Simulation summary

crystal	theory	remark	result
reaction MoCp(CO)(NO)* → MoCp(NO)* + CO* on Mo(110)	rev-vdW-DF2	this method missed its lab check	forward barrier E_a,fwd, referenced to the adsorbed reactant 0.92 eV
dissociation of adsorbed B2 into 2 B adatoms on the Al-terminated RuAl(100) surface	RPBE//rev-vdW-DF2	the saddle has no imaginary mode on a rigid slab; the top lies below the separated reactants or products	forward barrier E_a,fwd, referenced to the adsorbed reactant 1.04 eV
surface decomposition of AlBr₂I* to AlBrI* + Br* on the Al termination of Al₃Ti(110)	RPBE//rev-vdW-DF2	-	forward barrier E_a,fwd, referenced to the adsorbed reactant 0.09 eV; E_a,app (from the gas-phase reactant) -1.21 eV
cyclo[CCH₂CH₂CHCHCH₂CH₂CH]* + * → cyclo[CCCH₂CH₂CHCHCH₂CH₂]* + H* over Ru(0001)	r²SCAN+rVV10//rev-vdW-DF2	the same calculation in rev-vdW-DF2 missed its lab check	forward barrier E_a,fwd, referenced to the adsorbed reactant 0.08 eV
the reaction CH3I* → CH3* + I* on Ni/Si-terminated NiSi(111)	rev-vdW-DF2	this method missed its lab check	forward barrier E_a,fwd, referenced to the adsorbed reactant 0.62 eV; E_a,app (from the gas-phase reactant) 0.00 eV
the reaction CH3CH2CH2* → CH3CHCH2* + H* on Ni(111)	rev-vdW-DF2	this method missed its lab check	forward barrier E_a,fwd, referenced to the adsorbed reactant 0.16 eV
reaction cyclo[CH2CH2CH2CH2CH]* → cyclo[CH2CH2CH2CHCH]* + H* on Si-terminated HfSi(210) (axes b < c < a)	RPBE//rev-vdW-DF2	-	forward barrier E_a,fwd, referenced to the adsorbed reactant 0.44 eV
fragmentation of adsorbed SiH₃SiH into SiH₃ and SiH adspecies on Si-terminated TiSi₂(111), Strukturbericht C54	optB88-vdW//rev-vdW-DF2	the same calculation in rev-vdW-DF2 missed its lab check; the saddle has no imaginary mode on a rigid slab	forward barrier E_a,fwd, referenced to the adsorbed reactant 0.52 eV